Computed values

When RbAu2Br7 [C2/c] (no spin) is calculated with r2SCAN+rVV10, the calculated density is 5.48 g/cm³ and the energy of cohesion is 2.44 eV/atom.

We ran r2SCAN on cubic Cu3Ni4O12Y [Im-3] and found that its calculated density is 6.41 g/cm³, its E_hull (compound itself excluded from the hull) is -12 meV/atom, its energy of cohesion is 4.73 eV/atom and its electronic DOS g(E_F) is 0.17 per eV per atom.

We ran r2SCAN on orthorhombic GaSb2Sm [C2221] and found that its calculated density is 7.33 g/cm³, its E_hull (compound itself excluded from the hull) is 80 meV/atom and its electronic DOS g(E_F) is 0.21 per eV per atom. Measurements on it find a density of 7.467 g/cm³ (orthorhombic, single crystal, calculated from lattice parameters, X-ray).

We ran r2SCAN on rhombohedral RbSe2Ti [R-3m] and found that its calculated density is 4.75 g/cm³, its E_hull (compound itself excluded from the hull) is 64 meV/atom, its energy of cohesion is 4.01 eV/atom and its electronic DOS g(E_F) is 0.32 per eV per atom.